DFT results

Task: estimate the HSE06-D3//r2SCAN+rVV10 result for atomic H adsorbed on α-cristobalite SiO2(101) with 4.9 F per nm² (coverage 0.61 per nm²) (remark: not checked against measurements).
Answer: adsorption energy (negative if bound) -0.04 eV and adsorption energy (against half a free H2 molecule) 2.23 eV